First-principles data

[hybrid DFT (HSE06)] NiGaF₆ [R3̄, rhombohedral], in the ferromagnetic phase: net magnetic moment μ = 0.12 Bohr magnetons per atom
[DFT-PBEsol] LuScCu₂O₂Se₂ [P4mm, tetragonal], under uniaxial strain of -4.5% in the [110] direction: electron effective mass m* = 1.02 m_e
[evGW0@r2SCAN] Na₂SnCl₄I₂ [I4/mmm, tetragonal]: computed band gap = 4.25 eV
[r2SCAN+rVV10] Y3Co7Cu2 [R-3m], on the lattice of Y3Co7Pt2: net magnetic moment μ = 0.75 Bohr magnetons per atom
[HSE06+D3(BJ)] C₁₀H₆N₄O₄ [Fmmm, orthorhombic], external pressure of 0.5 GPa: computed band gap = 3.09 eV
[DFT (LDA)] BaZn₂O₃ [Immm, orthorhombic]: heat of formation = -2.25 eV atom⁻¹
[DFT (r2SCAN)] Y₃Sc₃AsTe₅ [Cm, monoclinic]: mean distance between the tellurium site and the 6 closest atoms = 3.067 Å
[hybrid DFT (HSE06)] Ba₂UMnS₆ [Fm3̄m, cubic], under uniaxial strain of +1.5% in the [110] direction: highest spin moment of any atom = 4.225 μ_B
[PET-MAD-S 1.6 (machine-learned potential)] Ti5In [Cmmm] (remark: without LO-TO splitting): ω_max(Γ) = 231 cm^-1
[BEEF-vdW] Pd₃Al [Pm3̄m, cubic]: incompressibility = 150 GPa
[hybrid DFT (HSE06)] MgTi₄Ag₂Zn [R3̄m, rhombohedral] (remark: doubtful): elastic stiffness constant C44 = 26.70 GPa, ν_VRH = 0.336, polycrystalline longitudinal elastic wave velocity vl = 4.920 km/s, speed of sound (shear waves, polycrystal) = 2.447 km/s, θD^el = 315.0 K
[hybrid DFT (HSE06)] Cs₂CaZn₂S₄ [C2/m, monoclinic], under uniaxial strain of -1% in the [010] direction: volume = 26.9 Å³/atom
[PET-OMat-S (machine-learned potential)] TiNb₂Cu [P4mm, tetragonal]: polycrystalline shear modulus in the Voigt-Reuss-Hill approximation = 41.50 GPa, Young's modulus E in the Hill approximation = 113.2 GPa, elastic stiffness constant C11 = 199.2 GPa, elastic stiffness constant C12 = 134.2 GPa, elastic stiffness constant C13 = 99.03 GPa, elastic stiffness constant C33 = 191.1 GPa
[DFT (r2SCAN)] CaCu₆As₂ [P4/mmm, tetragonal]: volume = 15.3 Å³/atom
[DFT-PBEsol] TiV₂C₂ [Immm, orthorhombic]: heat of formation = -0.71 eV atom⁻¹
[DFT (r2SCAN)] Mo₃Rh₄Co [Cmm2, orthorhombic]: volume = 14.0 Å³/atom
[rVV10] C12H10P2Te2 [P1]: electron effective mass m* = 2.34 m_e
[DFT (LDA)] Cd₃SSe₂ [P3m1, trigonal]: directionally averaged hole effective mass (harmonic mean) = 0.195 m_e
[DFT (LDA)] Ga₂SbAs [Imm2, orthorhombic] (remark: doubtful: it includes the strain energy of another functional's geometry): energy relative to the ordered Cmmm structure = 15.04 meV/atom
[DFT-PBEsol] BiSO [I4/mmm]: heat of formation = -0.88 eV atom⁻¹
[PET-MAD-S 1.6 (machine-learned potential)] Ag₂SiTe₃ [Imm2, orthorhombic], under uniaxial strain of -0.75% in the [100] direction: volume = 30.5 Å³/atom
[hybrid DFT (HSE06)] Sr3N2 [C2/m], -1.5% uniaxial strain along [100]: computed band gap = 1.58 eV
[MACE-MPA-0 (machine-learned potential)] Mo₂Co₃Si₄ [Imm2, orthorhombic], +2.4% equibiaxial strain in (001): volume = 14.3 Å³/atom
[hybrid DFT (HSE06)] Ba5SSe4 [Immm]: heat of formation = -2.30 eV atom⁻¹
[v2-sregTM] Cs₂TlAs [Amm2, orthorhombic]: computed minimum direct band gap = 0.344 eV
[SevenNet-l3i5 (machine-learned potential)] IrPtSi₂ [Pmc2₁, orthorhombic]: volume = 15.0 Å³/atom
[r2SCAN+SOC] Hf₃Ta₅N₈ [Amm2, orthorhombic]: density of states within about 0.4 eV of the Fermi energy = 0.317 states/eV per atom
[DFT (r2SCAN)] Sr₃W₂N₆ [I4/mmm, tetragonal]: density of states within about 0.4 eV of the Fermi energy = 0.098 states/eV per atom
[hybrid DFT (HSE06)] PtSi [Pnma, orthorhombic], fixed PuSi cell: computed band gap = 0.00 eV; vs experiment: unstrained PtSi (B31, Pnma): band gap 0 eV (a metal, no gap)
[vdW-DF-C09] SbB₂NAs₂ [Imm2, orthorhombic]: computed band gap = 0.00 eV
[DFT-PBEsol] PdAu2In [P3m1], -0.75% uniaxial strain along [11-20]: volume = 17.5 Å³/atom
[LDA (VWN)] Ir₄In₃Sn₃ [P2/m, monoclinic]: density of states within about 0.2 eV of the Fermi energy = 0.396 states/eV per atom